* Cu2Rh (Fd-3m, cubic): PET-OMat-S (machine-learned potential) ΔEf 0.13 eV atom⁻¹
* Nb2CoNi5 (C222): r²SCAN ΔEf -0.21 eV atom⁻¹
* copper germanide (Pm-3m, cubic): WC ΔEf -0.01 eV atom⁻¹
* Mg2HfZrN4 (P2/m): r²SCAN ΔEf -1.70 eV atom⁻¹
* InAl2Y3N6 (C2/m, monoclinic): optB86b-vdW (remark: doubtful: it includes the strain energy of another functional's geometry) ΔEf -1.20 eV atom⁻¹
* Pt3PdTe4 (C2/m, monoclinic): rev-vdW-DF2 (remark: doubtful: it includes the strain energy of another functional's geometry) ΔEf -0.11 eV atom⁻¹
* Zn5CdMgO7 (R3m, rhombohedral): MACE-MPA-0 (machine-learned potential) ΔEf -1.66 eV atom⁻¹
* Mo2CP (P6_3/mmc, hexagonal): LDA ΔEf -0.29 eV atom⁻¹